* the reaction CCHCCHO* + O* → CCHCCO* + OH* on Ru(10-15): RPBE//rev-vdW-DF2 (remark: a much lower path may exist) activation energy relative to the separately adsorbed reactants 2.09 eV
* CH<sub>3</sub>CH<sub>2</sub>C(O)CHCHCHCH* + O* → CH<sub>3</sub>CH<sub>2</sub>C(O)CHCHCCH* + OH* on Mo(110): r²SCAN+rVV10//rev-vdW-DF2 (remark: the same calculation in rev-vdW-DF2 missed its lab check) activation energy relative to the separately adsorbed reactants 1.69 eV